{"formula": "monoclinic BiSe2(100)/monoclinic As2Se3(010) heterojunction", "xc": "r2SCAN+rVV10 with HSE06 band edges", "valence band offset Ev(BiSe2) − Ev(As2Se3) [eV]": 0.288, "conduction band offset Ec(BiSe2) − Ec(As2Se3) [eV]": -0.732}
{"formula": "I-42d AgInSe2(110) on P3221 SiO2(01-11), fit 2", "xc": "r2SCAN+rVV10", "work of separation [J m-2]": 0.314, "shortest distance across the interface [Å]": 2.01, "dipole potential step across the interface [eV]": -0.0956}
{"formula": "P63/mmc MnTe(0001) on F-43m AlAs(111)A", "xc": "r2SCAN+rVV10", "work of separation [J m-2]": 1.27, "shortest distance across the interface [Å]": 2.55, "dipole potential step across the interface [eV]": 0.906}
{"formula": "SiTe", "sg": "Cmc21, No. 36", "xc": "r2SCAN+rVV10", "shear modulus [GPa]": 19, "Young modulus [GPa]": 46}